Simulation summary

O vacancy near the amorphous SiO2/β-Ga2O3(010) interface, 0.8 Å into the β-Ga2O3 from interface 1, at a site bonded to 2 Ga + 1 Si | HISS (remark: one site in one model; includes a wider rearrangement of the stack; the same calculation in HSE06 missed its lab check) | E(+2/0) − EV(β-Ga2O3): 3.68 eV
an O vacancy near the interface of amorphous Al2O3 on β-Ga2O3(-201), 3.4 Å into the amorphous Al2O3 from interface 1, at a site bonded to 3 Al | HISS (remark: one site in one model; a metastable level in HSE06; the same calculation in HSE06 missed its lab check) | E(+1/0) − EV(β-Ga2O3): 4.41 eV